r2SCAN on r2SCAN+rVV10 geometries run on clean Ru(0001) surface, adsorbed product of the step GaMe3 → GaMe2* + Me*, surface coverage 0.99 nm⁻² (remark: the product may have lower forms) finished: work function with the adsorbate present = 4.46 eV
HSE06 ΔSCF on r2SCAN geometries run on amorphous InGaZnO4 with a low mass density of 5.53 g cm⁻³, Ga atom (with a share of the trapped electrons; neighbours O at 1.85, 1.86 and 1.88 Å; nearest metal In at 2.69 Å; 1.16 Å from the defect) at an O vacancy (charge 0; the missing O was bonded to 2 In and 1 Ga; nearest metals Ga at 1.2 Å, In at 1.8 Å, In at 2.6 Å, Ga at 3.3 Å and Zn at 3.6 Å) (remark: not checked against measurements; a learned potential made the glass) finished: Ga 2p core-level binding energy shift relative to the Ga average in the defect-free film = -0.87 eV
r2SCAN+rVV10 on rev-vdW-DF2 geometries run on bare Cu(111), ordered monolayer of the alkyne C20H38 (R-C≡CH → RCC* + ½ H2, R = octadecyl) (remark: this kind of calculation missed its lab check) finished: grafting density giving the lowest per-molecule energy (of 3.64, 4.55 and 5.21) = 3.64 molecules/nm²
DFT-r2SCAN run on sinoite (Si2N2O), interstitial zinc diffusion, path: the lowest for long-range travel along one line, charge 0 (remark: not checked against measurements) finished: activation barrier for hopping = 0.47 eV, migration volume (positive if pressure raises the barrier) = 1.3 Å3, rate of change of the diffusion barrier with equibiaxial tensile strain in the (001) plane = -58 meV/%, change in migration barrier per unit tensile strain, uniaxial stress along [100] = -4 meV/%